Calculated properties

Compound	Space group	Case	Functional	Remark	Result
Ag2ScY3(101) slab	P4/mmm, tetragonal	thickness t = 17.0 Å	PBEsol	-	surface formation energy 1.26 J m⁻²
rhodium(III) bromide	C2/m, monoclinic	free-standing 2D crystal, thickness of 4 layers	HISS	-	ionisation energy 7.67 eV
BaSn2Te3	C2/c	(001) surface, 8.7 Å film	PET-OMat-S (machine-learned potential)	-	surface formation energy 0.19 J m⁻²
CrV	-	(010)-oriented film, roughly 10 Å in thickness, corresponding to a {110} face of the cubic parent	PBEsol	-	electron work function 4.95 eV
CuMn4S8(001) slab	F-43m, cubic	thickness t = 13.8 Å	r²SCAN	not the ground state	surface formation energy 0.37 J m⁻²
Sb2Se6Sn3	P-31m, trigonal	-	LDA	-	DOS near EF (about ±0.4 eV) 0.177 states/eV per atom
MgRu2Ta	Fm-3m, cubic	neutral Mg antisite on the Ta site, vs. pure elements, 32 atoms/cell	SevenNet-0 (machine-learned potential)	-	ΔEf 0.84 eV
Na2PtS2(100) slab	Cmc2_1, orthorhombic	thickness t = 3.6 Å	HSE06	-	ionisation energy 4.56 eV
CdHgS3Zn	Pmm2, orthorhombic	neutral interstitial H, vs. pure elements, 24 atoms/cell	r²SCAN	-	ΔEf 1.61 eV
Ga2Ni2Sr	Cmme, orthorhombic	Pd-on-Ni substitution (5-fold site), 1-in-12 replacement	HSE06	-	DOS near EF (about ±0.4 eV) 0.430 states/eV per atom
La2Rh2In	P4/mbm	(100) surface, 7.6 Å film	HSE06	doubtful: it includes the strain energy of another functional's geometry	surface formation energy 0.92 J m⁻²
CoPdPt2Se6	R-3, rhombohedral	-	PBEsol	-	B0 68 GPa
Co2NiW	-	(100)-oriented film, film thickness ca. 9 Å, Miller indices {110} in the underlying tetragonal lattice, Fe substitution at the outermost Co positions	LDA	-	magnetic moment 0.46 μB per atom
Y2Pt4NiGa3	C222	Al substituting for Pt (site 2 of 3), 1 in 12	PBEsol	-	substitution energy 0.89 eV
Ge7Si2Sn3	Cm, monoclinic	neutral Sn-site vacancy (site 2 of 3), vs. pure elements, 36 atoms/cell	MS2	doubtful: it includes the strain energy of another functional's geometry	ΔEf 2.56 eV
Cl3K2Tl	Immm, orthorhombic	-	r²SCAN	doubtful	electron band mass 1.09 m_e
CN3Ta4	P-6m2, hexagonal	-	PET-MAD-S 1.6 (machine-learned potential)	-	second-order elastic constant C44 175.2 GPa; Hill-averaged Poisson ratio 0.198; longitudinal wave velocity of the polycrystalline aggregate 6.118 km s⁻¹; speed of sound (shear waves, polycrystal) 3.756 km s⁻¹; θD from elastic constants 555.5 K
TaVFe	Imma	-	r²SCAN+rVV10	-	computed band gap Eg 0.00 eV
KMoPO5Cl	P4/nmm	(100) surface, 12.9 Å film	r²SCAN	-	ionisation energy 5.82 eV
ordered AlAs0.4Sb0.6(010) slab	Cm, monoclinic	thickness t = 6.3 Å	rev-vdW-DF2	-	ionisation energy 5.29 eV
AuCuPt4	P4/mmm, tetragonal	-	EAM (force field)	-	second-order elastic constant C44 55.81 GPa; Hill-averaged Poisson ratio 0.395; longitudinal wave velocity of the polycrystalline aggregate 3.758 km s⁻¹; speed of sound (shear waves, polycrystal) 1.564 km s⁻¹; θD from elastic constants 215.1 K
HfSe4Sn	P2_1/m, monoclinic	free-standing 2D crystal, thickness of 2 layers	HSE06+D3	-	ionisation energy 6.37 eV
BaMgBiH	P4/nmm	(100) surface, 4.7 Å film	r²SCAN	-	electron affinity 1.68 eV
Co2CrGa	Fm-3m, cubic	Mn-on-Cr substitution, 1-in-8 replacement	r²SCAN	-	substitution energy -0.64 eV
Br6Na3Sm(11-20) slab	R-3, rhombohedral	thickness t = 3.7 Å	PBEsol	-	magnetic moment 0.50 μB per atom
GeScZn2	P4/mmm, tetragonal	neutral interstitial H, vs. pure elements, 32 atoms/cell	r²SCAN	doubtful	ΔEf 0.33 eV
Cd4Hg2SeTe5	P3m1	neutral Cd-on-Hg antisite (next to 1 Se and 3 Te), 36-atom cell, from the pure elements	r²SCAN	-	ΔEf -0.81 eV
CoNi4Pt3	P4/mmm, tetragonal	-	PBEsol	-	DOS near EF (about ±0.4 eV) 1.411 states/eV per atom; spin polarisation in the vicinity of the Fermi level -43.88 %; maximum site-projected spin moment 1.853 Bohr magnetons
C2N4Si	Pn-3m, cubic	Co-on-C substitution, 1-in-16 replacement	PBEsol	-	total magnetic moment per cell 1 Bohr magnetons; maximum site-projected spin moment 0.739 Bohr magnetons
lead diselenide	I4/mcm, tetragonal	Lu-on-Pb substitution, 1-in-8 replacement	PBEsol	-	computed energy separation between the highest filled and lowest empty states 0.000 eV
Cl3IPdRb2(110) slab	Amm2, orthorhombic	thickness t = 6.2 Å	HSE06	-	electron affinity 3.40 eV
SSb6Se6Te2	Cm, monoclinic	-	r²SCAN+D3(BJ)	-	hole effective mass (harmonic mean over directions) 0.354 m_e; ΔH_mix relative to Sb2Se2Te (R3m) and Sb2Se2S (R3m) 1.231 meV/atom